Simulation summary

Antimony substituting for sulfur (site 4 of 7) in Mo$_{2}$W$_{2}$S$_{7}$Se (space group Cm) (1 out of 14) was studied in HSE03 (remark: doubtful), where its net spin moment of the cell equals 0.002 μB and its largest spin moment on one atom equals 0.004 μB. Within DFT-r2SCAN, a neutral aluminum vacancy (site 3 of 6) in Al$_{3}$As$_{2}$Sb (space group P3m1) (simulation box of 48 atoms) (remark: doubtful: the moment doesn't fit the electron count, so bands are partly filled on this k-mesh) is found to have a net spin moment of the cell of 0.778 μB and a largest spin moment on one atom of 0.071 μB. A neutral Cu interstitial in GaAl2PAs2 (space group P3m1) (24-atom cell) was studied in DFT-r2SCAN (remark: doubtful), where its net spin moment of the cell equals 0.312 μB and its largest spin moment on one atom equals 0.025 μB. Mg substituting for Li (site 4 of 5) in Li5PCl2 (space group P2/m) (1 in 20) was studied in DFT-r2SCAN, where its net spin moment of the cell equals 0.998 μB and its largest spin moment on one atom equals 0.109 μB.